DFT results

cubic ZnRbF₃ (space group Pm3̄m) (on the lattice of RbCdF3) was studied in LDA+U, where its frequency of the lowest Γ-point optical mode (negative values denote imaginary frequencies) equals -144.5 cm⁻¹, its ⟨ε∞⟩ equals 2.461, its static refractive index n(0) averaged over directions equals 1.569 and its birefringence (ne − no) equals 0.000.
Within MACE-MPA-0 (machine-learned potential), TiNbMo2 (space group Fm-3m) is found to have a frequency of the lowest Γ-point optical mode (negative values denote imaginary frequencies) of 160.1 cm⁻¹.
Within PBE+D4, CdZnO2 (space group R3m) (+1% biaxial strain in the (11-20) plane, other dimensions held) is found to have a frequency of the lowest Γ-point optical mode (negative values denote imaginary frequencies) of 58.87 cm⁻¹.
Within CHGNet 0.3.0 (machine-learned potential), cubic In₃Lu (space group Pm3̄m) is found to have a frequency of the lowest Γ-point optical mode (negative values denote imaginary frequencies) of 33.32 cm⁻¹.